With PW91, we obtain for MnFe$_2$Pd$_4$Ni$_5$ (Pmm2, no. 25) (+2% biaxial strain in the (001) plane) a magnetic moment of 1.19 μB/atom.